DFT results

Crystal & Symmetry & Case & Method & Remark & Result \\
\hline
amorphous HfO2 with 6.7 OH per nm² & - & (cyclopentadienyl)tris(dimethylamido)hafnium adsorbed on a full inhibitor layer of trimethoxy(propyl)silane (bound by Si(nPr)(OMe)3 + H* → SiC5H13O2* + CH4O; 2.5 per nm²), less one molecule per cell,, 1.19 nm² cell & transition-state theory on HSE06-D3(BJ)//r²SCAN+rVV10 & not checked against measurements; one patch of a glass that a learned potential made; with estimated vibrations & Arrhenius activation energy of molecular desorption (250 °C) 1.02 eV; log10 of the rate constant of molecular desorption in s⁻¹ (150 °C) 6.9; log10 of the rate constant of molecular desorption in s⁻¹ (250 °C) 9.3; log10 of the rate constant of molecular desorption in s⁻¹ (350 °C) 10.8 \\
TaN & P-6m2 & randomly placed O atoms on N sites, 11.8 per 100 lattice sites, or 24% of the N sites & GGA-PBEsol & - & density of states at the Fermi level 0.36 states/(eV atom) \\
gas-phase reaction TiCp(NMe2)3 + HF → TiCpF(NMe2)2 + HNMe2 & - & - & PBE0-D3(BJ) & not checked against measurements & reaction enthalpy at 298 K -108.4 kJ/mol; reaction entropy at 298 K and 1 bar 32 J/(mol K) \\
amorphous indium gallium zinc oxide with an atomic ratio of In:Ga:Zn = 3:1:2 & - & Zn atom (bonded to 5 O at 1.94 to 2.29 Å), pristine structure from quench run 2 & r²SCAN & such values missed their lab check; a learned potential made the glass & quadrupole coupling C_Q of ⁶⁷Zn 25.9 MHz; field-gradient asymmetry η 0.69 \\
Ce-doped polar orthorhombic Hf0.5Zr0.5O2 (Pca2₁) with Ce on 6.25% of cation sites & - & (001) film with εxx = εyy = -2% in the film plane, one Hf15Zr15Ce2O64 SQS supercell, homogeneous reversal via space group Pbcm, O atoms traversing the cation planes & GGA-PBEsol & not checked against measurements & switching barrier 127.5 meV per formula unit; energy of the reversed state relative to the start, with the dopants left in place -0.2 meV per formula unit; spontaneous polarization (half the charge switched along c) 67.9 μC/cm² \\
gaseous TiF3(NH2) & - & name: amidotrifluorotitanium & binary-encounter-Bethe (BEB) theory on Hartree-Fock orbitals with an ωB97M-V threshold & not checked against measurements; Hartree-Fock's electronic state may differ from DFT's & total electron-impact ionization cross section at 12 eV 0.0974 Å²; total electron-impact ionization cross section at 15 eV 0.369 Å²; total electron-impact ionization cross section at 20 eV 1.21 Å²; total electron-impact ionization cross section at 30 eV 3.63 Å²; total electron-impact ionization cross section at 50 eV 6.19 Å²; total electron-impact ionization cross section at 70 eV 7.28 Å² \\
amorphous Ta2O5 with 4.7 OH per nm² & - & bis(ethylcyclopentadienyl)ruthenium adsorbed on a full inhibitor layer of butylphosphonic acid (bound by BuPO3H2 + OH* → PC4H10O3* + H2O; 4.7 per nm²), less one molecule per cell,, 1.27 nm² cell, gas at 10 Pa & transition-state theory on rev-vdW-DF2//r²SCAN+rVV10 & not checked against measurements; one patch of a glass that a learned potential made; the reference layer relaxed to a lower form; the slab has a lower form; with estimated vibrations & log10 of the equilibrium fractional coverage by the intact molecule, ignoring reactions (250 °C) -8.6 \\
AlRe2 & I4/mmm & point defect Al_{i} & RPBE & not checked against measurements & effective formation energy (stoichiometric crystal at 300 °C) 7.04 eV \\
perovskite-type SrTiO3 & - & (110) film at -1% biaxial strain, space group Cm, pseudocubic axes a ≤ b, single domain at 0 K and fixed strain & GGA-PBEsol & the same calculation in r2SCAN+rVV10 missed its lab check; functionals disagree over twofold along one direction; functionals disagree on whether it's polar; the cell is polar, so this may be a frozen ferroelectric's response; its symmetry isn't settled; omits the quantum motion that keeps real SrTiO3 non-polar & mean static permittivity 740; static permittivity normal to the film 341; static permittivity along a 740; static permittivity along b 1030; static permittivity along c 437 \\
amorphous indium gallium zinc oxide with an atomic ratio of In:Ga:Zn = 2:1:1 & - & O atom (bonded to 2 In and 1 Zn; 3.30 Å from the defect) at interstitial H (charge -1; as H on metal; nearest metals In at 1.7 Å, Zn at 2.3 Å, Ga at 3.0 Å, In at 3.4 Å and In at 3.4 Å) & r²SCAN & not checked against measurements; a learned potential made the glass; usually not the lowest form at this charge; without the cell's charged background, about 0.2 eV higher per unit of positive charge; with the core hole its sign may differ & initial-state O 1s binding-energy shift (relative to its element's mean in the defect-free film) -0.09 eV; initial-state O 1s binding-energy shift (relative to the same atom without the defect) 0.04 eV \\
individual Si atom on an uncovered TiN(100) substrate & - & - & transition-state theory on RPBE with r²SCAN+rVV10's prefactor & the same calculation in r2SCAN+rVV10 missed its lab check on barriers & rate per path of hopping in the easiest direction (25 °C) 0.025 s⁻¹; rate per path of hopping in the easiest direction (100 °C) 17 s⁻¹; rate per path of hopping in the easiest direction (250 °C) 30000 s⁻¹; rate per path of hopping in the easiest direction (400 °C) 1.9e+06 s⁻¹ \\
CuZr2 & C2/m & structure optimized with r2SCAN, axes chosen so that a > c > b & LAK & - & product ρλ of resistivity and mean free path (constant mean free path, from the conductivity's mean over directions) 16.2 ×10⁻¹⁶ Ω m² \\
interstitial C at the Si-terminated NiSi2(111)/Si-terminated 3C-SiC(111) coincidence interface & - & solute coverage 1 atom per 1.13 nm², 9:13 coincidence cell, 13.9° rotation, SiC strained 2.9% and 2.9% & RPBE & not checked against measurements; an idealized interface, with no sites tried inside the SiC & segregation energy from an interstitial site in bulk NiSi2 (negative if bound) (most stable site) -1.67 eV \\
clean Mo(110) & - & C atom (bonded to 3 H and Si; one of 4 alike) of intact adsorbed SiMe3(NHSiMe3), surface concentration Γ = 0.89 nm⁻² & r²SCAN on r²SCAN+rVV10 geometries & - & Bader charge of C (ground state) -0.79 e; range of the initial-state C 1s shifts over the like atoms (highest less lowest) 0.20 eV \\
amorphous indium gallium zinc oxide with an atomic ratio of In:Ga:Zn = 1:1:2 & - & Ga atom (bonded to 4 O at 1.79 to 1.89 Å), pristine structure from quench run 2 & LAK on r²SCAN geometries & such values missed their lab check; a learned potential made the glass; the sign means little, as η is near 1 & quadrupole coupling C_Q of ⁷¹Ga -16.7 MHz \\
H-terminated Si0.5Ge0.5(100)-(2×1) (one H per dimer atom) & - & band of the umbrella of CH3 bonded to N (mixed with the antisymmetric deformation of CH3 bonded to N; 7 modes per cell) at the reacting site after the step Si-H* + Hf(NMe2)4 → Si-Hf(NMe2)3* + HNMe2, slab model with a cell area of 1.2 nm² & r²SCAN+rVV10 & one random arrangement of the alloy; the product may have lower forms & share of the named motion in the band 80 % \\